DFT results

- ScB₃H₁₂ (space group Fm3̄c, #226): r2SCAN scandium electric field gradient (V_zz) 0.00 ×10²¹ V/m², boron electric field gradient (V_zz) 0.033 ×10²¹ V/m², η of the EFG at B 0.00, magnitude of e²qQ/h at the B site 0.032 MHz, highest NQR transition frequency for B 0.016 MHz, hydrogen electric field gradient (V_zz) 1.72 ×10²¹ V/m²
- NaK₃Rb₂Br₆ (space group C2/m, #12): r2SCAN+rVV10 rubidium electric field gradient (V_zz) 0.78 ×10²¹ V/m², η of the EFG at Rb 0.07, magnitude of e²qQ/h at the Rb site 2.50 MHz, highest NQR transition frequency for Rb 1.25 MHz, sodium electric field gradient (V_zz) -0.146 ×10²¹ V/m², η of the EFG at Na 0.42
- HfZrNb2Ge2 (space group I4mm): r2SCAN hafnium electric field gradient (V_zz) -15.6 ×10²¹ V/m², η of the EFG at Hf 0.00, magnitude of e²qQ/h at the Hf site 1274 MHz, highest NQR transition frequency for Hf 273 MHz, zirconium electric field gradient (V_zz) -5.72 ×10²¹ V/m², η of the EFG at Zr 0.00
- Zr5NiSb9 (space group P4/n): r2SCAN nickel electric field gradient (V_zz) -3.54 ×10²¹ V/m², η of the EFG at Ni 0.00, magnitude of e²qQ/h at the Ni site 13.9 MHz, highest NQR transition frequency for Ni 6.93 MHz